Simulation summary

Compound; Symmetry; Case; measured; Method; Remark; Result
Hg2Cd2TeSe3; No. 115; -; -; r2SCAN+rVV10; -; theoretical band-gap energy 0.13 eV
intermetallic MgCrPt2; No. 123; -; -; DFT-r2SCAN; -; magnetization M 0.00 μ_B/atom
In8CAs7S31F; No. 1; -; -; r2SCAN+rVV10; -; bulk elastic modulus 22 GPa
Mo3IrC2; P-6m2; -; -; DFT-r2SCAN; -; E_form -0.17 eV/atom
intermetallic Ni4AgBi5; No. 63; -; -; r2SCAN+rVV10; -; "volumetric mass density 11.39 g/cm³; E_coh 3.52 eV/atom; total density of states (TDOS) at EF 0.53 per eV per atom"
V4Pt2C3; P-3m1; (0001) surface, sites: 2; -; RPA, on RPBE's structures; -; adsorption energy of CO in the random phase approximation -0.76 eV
NaSrAs (sodium strontium arsenide); No. 189; (10-10) face; -; DFT-r2SCAN; -; surface formation energy 0.75 J/m^2
Ba2PbTiO6 (barium lead titanium oxide); No. 225; -; -; G0W0 with spin-orbit coupling; -; theoretical band-gap energy 3.21 eV
Cs7Mo3O13 (cesium molybdenum oxide); No. 11; -; -; r2SCAN+U; the magnetic order is undecided; "site magnetic moment (max.) 0.92 μ_B; saturation magnetic polarisation Js 0.02 T; energy advantage of parallel spin alignment over the best alternative arrangement 0.0 meV per magnetic atom"
Mg32CrV7O40 (magnesium chromium vanadium oxide); No. 83; -; -; r2SCAN+U; -; "volumetric mass density 3.99 g/cm³; energy relative to the most stable decomposition products 26 meV per atom"
β-Ag2Te; -; -; formation enthalpy -37.2 kJ/mol (298 K); r2SCAN+rVV10; -; E_form -0.08 eV/atom
Th2O2TeS; No. 129; -; -; r2SCAN+rVV10; -; "volumetric mass density 8.87 g/cm³; energy relative to the most stable decomposition products 6 meV per atom; E_coh 7.16 eV/atom"
GaAl3Te6 (gallium aluminum telluride); No. 1; -; -; r2SCAN+rVV10; -; E_form -0.49 eV/atom
CoSbS; No. 198; -; density 7.08 g/cm³ (ullmannite type, 298 K, high-pressure modification, X-ray density); DFT-r2SCAN; -; "volumetric mass density 7.12 g/cm³; energy relative to the most stable decomposition products 21 meV per atom; E_coh 3.76 eV/atom"
Ag15AlSn7TcSe8S16; P1; -; -; r2SCAN+rVV10; -; bulk elastic modulus 44 GPa
CdS (cadmium sulfide); No. 12; -; CdS (wurtzite, P63mc): band gap 2.42 eV (at Γ); DFT-HSE06; -; theoretical direct gap Eg^dir 2.16 eV